Formula & Space group & Case & Method & Remark & Density of states within about 0.4 eV of the Fermi level [states/eV per atom] \\
\hline
4H-NbSe$_{2}$ & P$\bar{6}$m2, No. 187 & Zn$_{Nb}$ defect (site 2 of 3), 1 in 12 & GFN1-xTB (tight binding) & doubtful: it relaxed to a cell whose proportions differ from the given one's by over 8% & 1.037 \\